Calculated properties

Formula; Symmetry; Functional; Result
Sr₄Bi₃; I-43d, #220; r2SCAN+rVV10; "CIE 1976 lightness 65; colour parameter a* -8; colour coordinate b* -6; CIELAB chroma C* 10"
CsKCaBr₄; I4mm, #107; r2SCAN+rVV10; "distance to the convex hull 53 meV per atom; cohesive energy 3.53 eV per atom; density ρ 3.28 g/cm3"